DFT results

gaseous ZrCp(NH2), name: amido(cyclopentadienyl)zirconium | ωB97X-D3(BJ) | shortest Zr-C distance (center to ligand) 2.428 Å | longest Zr-C distance (center to ligand) 2.566 Å | Zr-N distance 2.071 Å | Cp-Zr-N angle 164 degrees
gaseous ZrEt⁺, triplet, rearranged, cation of: ethylzirconium | ωB97X-D3(BJ) | shortest Zr-C distance 2.121 Å
gaseous Zr(MeCp)(OMe), name: methoxo(methylcyclopentadienyl)zirconium | ωB97X-D3(BJ) | shortest Zr-C distance (center to ligand) 2.445 Å | longest Zr-C distance (center to ligand) 2.558 Å | Zr-O distance 1.944 Å | MeCp-Zr-O angle 174 degrees
gaseous ZrCp(NEt2)3 | PBE0-D3(BJ) | shortest Zr-C distance (centre to ligand) 2.516 Å | longest Zr-C distance (centre to ligand) 2.585 Å | shortest Zr-N distance (centre to ligand) 2.055 Å | longest Zr-N distance (centre to ligand) 2.086 Å | intrinsic atomic orbital charge on the central Zr 1.35 e | Bader charge on the central Zr 2.32 e